DFT results

When the reaction of HF with Zr(OH)3(NH2) in water to give NH3 and ZrF(OH)3 (1 M in pure H2O, no dissociation, no explicit solvent waters) is calculated with ωB97M-V/C-PCM//B3LYP-D4 (remark: checked against only a few measurements), the ΔG_rxn at 25 °C is -130.4 kJ/mol.
When tetrakis(dimethylamido)hafnium adsorbed on a full inhibitor layer of benzaldehyde (bound by benzaldehyde → C7H5O* + ½ H2; 2.0 per nm²) on bare tungsten(110) (simulation cell cross-section 1.48 nm²) is calculated with optB88-vdW//r²SCAN+rVV10 (remark: not checked against measurements), the adsorption energy for molecular (undissociated) adsorption, negative if favorable is -0.95 eV.
We ran RPBE//rev-vdW-DF2 on the dissociation of adsorbed AlHF2 into adsorbed AlF2 and H on Mo(110) (remark: this method puts whole depositions too far uphill; a bond is so stretched that an adsorbate may be little more than its pieces) and found that its surface reaction energy ΔE, each adsorbate in its own cell is -0.02 eV.
When Ta3Ge in I-4, tetragonal (cell and coordinates from the r²SCAN meta-GGA) is calculated with r²SCAN + SOC + Boltzmann transport with a constant relaxation time (remark: the same calculation in r2SCAN missed its lab check on Hall coefficients for a constant mean free path), the ordinary low-field Hall coefficient R_H for B ∥ a at 295 K (negative for electrons) is 8.76 ×10⁻¹⁰ m³/C, the ordinary Hall coefficient R_0 in the low-field limit (T = 295 K, H ∥ c, negative for electrons) is 1.53 ×10⁻¹⁰ m³/C and the orientationally averaged weak-field ordinary Hall coefficient at 295 K is 6.35 ×10⁻¹⁰ m³/C.
When an O vacancy near the interface of SiO2 on Si(001) (model 2) (0.3 Å into the amorphous SiO2 from interface 1, total charge 0, reaction: Si-Si + H2O → Si-OH + H-Si) is calculated with r2SCAN (remark: one path at one site in one model; the bonds that change differ from those named; not checked against measurements), the energy of the initial state with respect to the neutral site plus free H2O is -0.50 eV, the transition-state energy relative to the isolated neutral site and gas-phase H2O is -0.29 eV and the energy change from the isolated neutral site and gaseous H2O to the final state is -2.14 eV.
We ran LAK on r²SCAN geometries on 3C-SiC:Bi (F-43m, [Bi] = 1.5×10²¹ cm⁻³, 3.12% of C sites) (periodically repeated neutral dopants, lattice constants fixed at the undoped r2SCAN values, no SOC) (remark: not checked against measurements) and found that its electron–dopant scattering potential (rms matrix element × cell volume) for states 1.44 Å⁻¹ apart and 0.00 eV from the band edge is 200 eV Å³.
When a surface O atom (bonded to H and 3 Hf; donating an H bond to O; 1.5 Å below the adsorbate-free surface's top heavy atom) beside reacted HCOOH (split into CHO2 (on Hf) and H (on O)) on hydroxylated monoclinic HfO2(-111), with 2.3 terminal OH, 2.3 bridging OH and 2.3 H2O per nm² (coverage 0.76 per nm²) is calculated with r²SCAN ΔSCF on r²SCAN+rVV10 geometries (remark: its lab check passed, but had no case like this; other products may be lower), the oxygen 1s ionisation energy referred to the adsorbate-free surface's vacuum level after calibration against a single measured line is 536.33 eV, the E_B(O 1s) − E_B(substrate O 1s) is 1.59 eV, the O 1s core-level shift excluding final-state screening, relative to the same line of the substrate is 0.86 eV and the O 1s core-level shift from the substrate line (final-state part only) is 0.73 eV.
We ran scalar-relativistic Hartree-Fock on an isolated Fe⁰–La⁰ atom pair (head-on approach along the lowest potential curve found, at the stated c.m. energy) (remark: not checked against measurements) and found that its r_min(E = 10 eV) is 1.682 Å, its r_min(E = 30 eV) is 1.357 Å, its r_min(E = 100 eV) is 1.078 Å, its r_min(E = 300 eV) is 0.857 Å, its r_min(E = 1000 eV) is 0.626 Å and its r_min(E = 3000 eV) is 0.4493 Å.